When interstitial Nb in amorphous TiSi (relaxed from the largest voids, site-averaged) is calculated with RPBE on r2SCAN geometries (remark: not checked against measurements; a learned potential made the glass), the incorporation energy with respect to bulk Nb is -0.02 eV.
When Re incorporated on the Si sublattice in WSi₂ [#139] (Δμi ≤ 0 and vacancy E_f ≥ 0 as the only bounds on the rich limits, no limits from other compounds) is calculated with optB86b-vdW on r2SCAN geometries (remark: not checked against measurements; may not be converged with the cell's size), the dissolution energy of Re from bulk Re (W-rich) is 3.45 eV and the dissolution energy of Re from bulk Re (Si-rich) is 3.91 eV.
We ran r2SCAN+rVV10 on one Ar atom in a-CaMgSi₂O₆ (lowest-energy site in one cell, centered 1.71 Å from the nearest atom of the pristine glass, shortest contact Ar–O 2.68 Å) (remark: not checked against measurements; a learned potential made the glass; bonds of the glass change) and found that its binding energy of the dissolved species in the host (free gas as zero, negative if bound) is 0.73 eV and its ZPE correction to E_sol is 0.03 eV.
We ran optB86b-vdW on r2SCAN geometries on La incorporated on the Al sublattice in RhAl [#221] (Δμi ≤ 0 and vacancy E_f ≥ 0 as the only bounds on the rich limits, no limits from other compounds) (remark: not checked against measurements) and found that its dissolution energy of La from bulk La (Rh-rich) is 1.25 eV and its dissolution energy of La from bulk La (Al-rich) is 2.98 eV.
When interstitial Ti in ZrB₂ [#191] is calculated with PBEsol on r2SCAN geometries (remark: not checked against measurements; may not be converged with the cell's size), the E_sol(Ti) vs. bulk Ti is 11.02 eV.
We ran PBEsol on r2SCAN geometries on an extra Nb atom in amorphous TiN (relaxed from the largest voids, mean over sites) (remark: not checked against measurements; a learned potential made the glass; the glass settled further at some sites) and found that its incorporation energy with respect to bulk Nb is 0.09 eV.
We ran r2SCAN+rVV10 on rescaled r2SCAN geometries on the V_Zr–Cl complex in ZrSi₂ [#63] (Cl at Zr vacancy, 3 Zr and 7 Si neighbours, host Si displaced off lattice sites, vacancy formation included, Cl₂ gas and elemental Zr references) (remark: not checked against measurements) and found that its solution energy E_sol excluding zero-point energy is 5.14 eV and its solution energy with zero-point vibrational energy (ZPVE) evaluated at the r2SCAN level is 5.16 eV.
When an interstitial Ir atom in a-SiO₂ with an OH:Si ratio of 1:6 (charge state q = +3, electron chemical potential at midgap, average over the cells' most stable sites) is calculated with r2SCAN (remark: not checked against measurements; the glass is a bond-switching model), the incorporation energy with respect to bulk Ir is 10.64 eV and the solution energy relative to a free iridium atom is 3.54 eV.